formula; space group; system; method; remark; result
monoclinic BaSr3S2H4; Cm; -; r2SCAN meta-GGA; -; "hole mass (harmonic mean over directions) 0.622 m_e; shear modulus (Hill average) 26.23 GPa; Young's modulus (Hill average) 64.82 GPa; energy of mixing from Ba2SH2 and Sr2SH2 in the P-3m1 structure 10.69 meV/atom; Poisson's ratio (Hill average) 0.236; longitudinal speed of sound in a polycrystal 4.669 km/s"
monoclinic YScN2; C2/m; -; PET-MAD-S 1.6 (machine-learned potential); without LO-TO splitting; top optical phonon 612 cm-1
cubic calcium hexafluorozirconate; -; -; HSE06 hybrid DFT; -; calculated smallest direct gap 9.319 eV
LaZnAl; C2/m; (110) surface, 7.9 Å film; DFT-LDA; -; density of states within about 0.2 eV of the Fermi level 0.832 states/eV per atom
Cd3S2Se; P63mc; (10-10) surface, 3.6 Å film; DFT-LDA; -; ionization energy 5.90 eV
NbNi2Al; P4/mmm; -; DFT (PBEsol); -; "elastic constant C13 160.2 GPa; elastic constant C33 267.2 GPa; elastic constant C44 133.3 GPa; Poisson's ratio (Hill average) 0.307; longitudinal speed of sound in a polycrystal 6.319 km/s; transverse speed of sound in a polycrystal 3.336 km/s"
monoclinic Ca2Mg10AlGa3; C2; -; BEEF-vdW; -; calculated band gap 0.00 eV
zirconium diiodide; -; two-dimensional structure; sX-LDA; -; electron affinity 3.89 eV